DFT results

Within DD-r2SCAN, Re on Ga's site in wurtzite GaN (P63mc) (net spin 2 μB at charge +2 and 1 μB at charge +1) (remark: such values missed their lab check) is found to have an emission width at 0 K (electron capture at charge +2) of 0.36 eV and an emission width at 0 K (hole capture at charge +1) of 0.39 eV.
Within HSE06 hybrid DFT, Mn_Hf in monoclinic HfO2 (P2_1/c) (net spin moment: 3 μB for charge 0, 4 μB for charge -1) (remark: the host also self-traps holes; such values missed their lab check) is found to have an emission width at 0 K (hole capture at charge -1) of 0.53 eV.
Within DD-r2SCAN, v_Al in AlN (aluminum nitride) (net spin moment: 2 μB for charge +1, 3 μB for charge 0) (remark: may be a broken-symmetry spin state; such values missed their lab check) is found to have an emission width at 0 K (electron capture at charge +1) of 0.43 eV and an emission width at 0 K (hole capture at charge 0) of 0.53 eV.
Br_O in alpha-Al2O3 (net spin moment: 1 μB for charge 0, 0 μB for charge -1) was studied in HISS (remark: one charge is never the lowest (negative U); such values missed their lab check), where its emission width at 0 K (hole capture at charge -1) equals 0.85 eV.
Within DD-r2SCAN, Sc_Si in beta-Si3N4 (net spin moment: 1 μB for charge 0, 0 μB for charge -1) (remark: such values missed their lab check) is found to have an emission width at 0 K (electron capture at charge 0) of 0.66 eV.
Tc_Si in zincblende Si0.5Ge0.5 (ordered alloy, total magnetic moment 1 μB for q = 0 and 0 μB for q = -1) was studied in HISS (remark: such values missed their lab check), where its emission width at 0 K (electron capture at charge 0) equals 0.09 eV and its emission width at 0 K (hole capture at charge -1) equals 0.09 eV.
Within DD-r2SCAN, interstitial Cd in diamond cubic Si (Fd-3m) (net spin 0 μB at charge +2 and 1 μB at charge +1) (remark: one charge is never the lowest (negative U); such values missed their lab check) is found to have an emission width at 0 K (electron capture at charge +2) of 0.04 eV and an emission width at 0 K (hole capture at charge +1) of 0.04 eV.
Within DD-r2SCAN, Te on O's site in monoclinic ZrO2 (P21/c) (on the O site with 3 Zr neighbours at a mean 2.09 Å, net spin 1 μB at charge +1 and 0 μB at charge 0) (remark: it has rearranged away from the named sites; one charge is never the lowest (negative U); the host also self-traps holes; such values missed their lab check) is found to have an emission width at 0 K (hole capture at charge 0) of 0.44 eV.